Calculated properties

formula	space group	system	theory	remark	result
orthorhombic Cs3KO6Rb2	Imm2	(001)-plane biaxial strain: +1.2%	r2SCAN meta-GGA	-	m_h* (harmonic average over directions) 2.258 m_e; energy difference ΔE with respect to the unstrained lattice 0.864 meV per atom; half-trace of the in-plane stress tensor (compression negative) 0.602 GPa
orthorhombic AsCsS3	Immm	-	M06-SX	doubtful	m_h* (harmonic average over directions) 1.390 m_e
hexagonal AlLaOSi	P63mc	at 2.5 GPa	mTASK	-	m_h* (harmonic average over directions) 0.709 m_e
LiO	Cmce	-	HSE06 hybrid DFT	-	m_h* (harmonic average over directions) 1.845 m_e
Cs2Sr2AsSb	P4mm	-	SCAN+rVV10	-	m_h* (harmonic average over directions) 1.112 m_e
triclinic C2H6N10O2	P-1	(001)-plane biaxial strain: -2%	optB86b-vdW	doubtful	m_h* (harmonic average over directions) 4.817 m_e
tetragonal O3PbSr	I4/mcm	-	r2SCAN-L	doubtful	m_h* (harmonic average over directions) 0.635 m_e
tetragonal H8Si	I-4m2	at 1 GPa	MS1	-	m_h* (harmonic average over directions) 2.657 m_e
Cl2Mg	-	atomically thin sheet, in-plane strain: -0.5%, biaxial	GLLB-SC	-	m_h* (harmonic average over directions) 1.087 m_e
hexagonal Xe	P63/mmc	at 3 GPa	r2SCAN+D3(BJ)	-	m_h* (harmonic average over directions) 0.986 m_e
monoclinic Mg8O16Si3Ti	Pm	-	revTPSS	-	m_h* (harmonic average over directions) 2.072 m_e; 50th-percentile optical transition energy 11.11 eV
Cs2PbF2Cl4	I4/mmm	-	DFT (PBEsol)	doubtful	m_h* (harmonic average over directions) 1.346 m_e
tetragonal Ag2MgS4Sn	P-42m	-	OFR2	-	m_h* (harmonic average over directions) 0.385 m_e
tetragonal CdPb4S5	I4	-	rMGGAC	-	m_h* (harmonic average over directions) 0.396 m_e
rhombohedral B2GeMnO6	R-3	in the ferromagnetic phase	DFT (PBEsol)	doubtful	m_h* (harmonic average over directions) 3.281 m_e
monoclinic C2O6S2Sb2	C2/c	at 6 GPa	r2SCAN+D4+SOC	-	m_h* (harmonic average over directions) 0.905 m_e
tetragonal Mg2O6TiZr	P4/mmm	-	DFT (PBEsol)	doubtful	m_h* (harmonic average over directions) 1.644 m_e
tetragonal BrOY	P4/nmm	-	r2SCAN+D3(BJ)	-	m_h* (harmonic average over directions) 0.971 m_e
trigonal LaMnO6Sb	P312	at 9 GPa	r2SCAN meta-GGA	doubtful	m_h* (harmonic average over directions) 2.644 m_e
monoclinic Ca3HfO8Sr3	C2/m	uniaxial strain ε = +2% along [001]	DFT (PBEsol)	doubtful	m_h* (harmonic average over directions) 1.135 m_e
rhombohedral AsCuK2PRb3	R-3m	R-3m chemical order, 100% hetero-pairs	DFT-LDA	doubtful	m_h* (harmonic average over directions) 1.264 m_e
cubic O8TiZr3	P-43m	at 2.5 GPa	DFT (PBEsol)	doubtful	m_h* (harmonic average over directions) 2.241 m_e
triclinic C12H10Cl2HgN2O4	P-1	at 1 GPa	HSE12	doubtful	m_h* (harmonic average over directions) 1.716 m_e
hexagonal B2InN3	P63/m	-	rVV10	-	m_h* (harmonic average over directions) 1.768 m_e; stiffness matrix element C11 572.2 GPa; stiffness matrix element C12 238.7 GPa; stiffness matrix element C13 3.30 GPa; stiffness matrix element C33 40.19 GPa
NiPbCl6	R-3	-	r2SCAN meta-GGA	-	m_h* (harmonic average over directions) 1.430 m_e; Voigt–Reuss–Hill shear modulus 11.95 GPa; Young's modulus (Voigt–Reuss–Hill average) 31.47 GPa; stiffness matrix element C11 43.65 GPa; stiffness matrix element C12 15.94 GPa
PtS	P42/mmc	+0.75% biaxial strain in the (001) plane	DFT (PBEsol)	doubtful	m_h* (harmonic average over directions) 0.348 m_e
monoclinic Ge2HfN8Si3	Pm	-	r2SCAN meta-GGA	doubtful	m_h* (harmonic average over directions) 1.423 m_e
ilmenite-type GeMgO3	R-3	uniaxial strain ε = -1.5% along [1-100]	AM05	doubtful	m_h* (harmonic average over directions) 1.621 m_e
tetragonal Cu2MgTe4Ti	I-4	-	DFT (PBEsol)	doubtful	m_h* (harmonic average over directions) 0.731 m_e
monoclinic BrI3Mg4S2	Cm	at the lattice parameters of Mg4Se2I3Br	rVV10	-	m_h* (harmonic average over directions) 0.591 m_e; Voigt–Reuss–Hill shear modulus 10.61 GPa; Young's modulus (Voigt–Reuss–Hill average) 26.78 GPa; Poisson's ratio (Hill) 0.262
CaN6	Fddd	-2.4% biaxial strain in the (100) plane	SCAN	doubtful	m_h* (harmonic average over directions) 3.808 m_e
LiCd2GaS4	I-42m	-	vdW-DF-C09	-	m_h* (harmonic average over directions) 0.466 m_e